Mn₃TeO₈ (Cmc2₁, orthorhombic) by r²SCAN+U shifted to the HSE06 gap -> calculated absorption onset relative to the band gap 0.02 eV, direct absorption edge (α = 10 μm⁻¹) 2.94 eV, direct-transition absorption coefficient α(589 nm) 0.00 per μm, limiting efficiency of a 0.5-micrometre-thick solar cell based on the direct absorption spectrum 7.9 %
manganese iron oxide (Mn₉Fe₄O₂₄) (Cm, monoclinic) by r²SCAN+U shifted to the HSE06 gap -> calculated absorption onset relative to the band gap 0.39 eV, direct absorption edge (α = 10 μm⁻¹) 3.40 eV, direct-transition absorption coefficient α(589 nm) 0.00 per μm, limiting efficiency of a 0.5-micrometre-thick solar cell based on the direct absorption spectrum 7.8 %